With DFT (r2SCAN), we obtain for a 2D form of GdIS a largest on-site spin moment of 6.999 Bohr magnetons.